Crystal; Space group; Case; Method; Remark; Result
Ge; -; substitutional molybdenum dopant (MoGe), at the measured lattice, charge 0, spin 1, about Td symmetry, nucleus: Ge with 4 Ge at 2.45 Å, 4.03 Å from the atom with the most spin, mean of 12 alike; r²SCAN on HSE06 geometries; -; N↑ − N↓ in the atom's Voronoi cell 0.014 electrons
HfZrO₄; Pc; rhodium replacing hafnium (RhHf), polar orthorhombic phase, Hf and Zr in alternate (001) planes, charge +1, spin 1, about C1 symmetry, nucleus: Hf with 7 O at 2.02 to 2.40 Å, 3.43 Å from the atom with the most spin; HSE06; -; N↑ − N↓ in the atom's Voronoi cell 0.001 electrons
wurtzite AlN; P63mc; Ti on Al's site next to Zn on Al's site, charge +1, spin 1/2, about Cs symmetry, nucleus: Ti with 4 N at 1.89 to 1.93 Å, part of the defect, 4.95 Å from the atom with the most spin; DD-PBE0 on HSE06 geometries; -; N↑ − N↓ in the atom's Voronoi cell 0.002 electrons
monoclinic ZrO₂; P2₁/c; complex of aluminum replacing zirconium and chlorine replacing oxygen (AlZr–ClO), charge -1, spin 1/2, on the O site with 3 Zr at a mean 2.09 Å, about C1 symmetry, nucleus: Zr with 6 O at 2.11 to 2.29 Å and 1 Cl at 2.52 Å, with the most spin; DD-PBE0 on HSE06 geometries; -; N↑ − N↓ in the atom's Voronoi cell 0.346 electrons
HfO₂; Pca2₁; complex of fluorine replacing oxygen and nitrogen replacing oxygen (FO–NO), charge -1, spin 1/2, on the O site with 3 Hf at a mean 2.10 Å and the O site with 4 Hf at a mean 2.18 Å, about C1 symmetry, nucleus: Hf with 7 O at 2.06 to 2.20 Å, 3.3 Å from the atom with the most spin; PBEsol on HSE06 geometries; "this charge is never the stable one; the electron may be partly the host's own"; N↑ − N↓ in the atom's Voronoi cell 0.085 electrons
HfSiO₄; I4₁/amd; complex of a silicon antisite on the hafnium site and titanium replacing hafnium (SiHf–TiHf), charge -1, spin 1/2, about Cs symmetry, nucleus: Si with 4 O at 1.62 to 1.63 Å, 3.41 Å from the atom with the most spin; DD-PBE0 on HSE06 geometries; -; N↑ − N↓ in the atom's Voronoi cell 0.002 electrons
hexagonal La2O3; P-3m1; Al on La's site next to a vacancy of O, charge -1, spin 1/2, on the O site with 4 La at a mean 2.39 Å, about Cs symmetry, nucleus: La with 6 O at 2.38 to 2.84 Å, with the most spin, mean of 2 alike; DD-PBE0 on HSE06 geometries; -; N↑ − N↓ in the atom's Voronoi cell 0.168 electrons
low quartz (SiO₂); -; iridium in an interstitial position (Irᵢ), charge +2, spin 1/2, about C1 symmetry, nucleus: Ir with 5 O at 2.01 to 2.47 Å, part of the defect and with the most spin; HSE06; -; "N↑ − N↓ in the atom's Voronoi cell 0.853 electrons; l = 0 projected spin population in the atom's PAW sphere 0.214 electrons; l = 1 component of the spin population in the atom's PAW sphere 0.004 electrons; Nd↑ − Nd↓ in the atom's PAW sphere 0.747 electrons"